Computed values

tetragonal SrPd$_{2}$ZnAl(100) [I$\bar{4}$m2], d$_{slab}$ = 6.3 Å / HSE / calculated energy gap 0.00 eV